First-principles data

We ran DFT-PBEsol on Ga substituting for Sb (Ga_Sb) in A15 V3Sb (1 in every 8 substituted) and found that its ΔE_sub is 0.38 eV.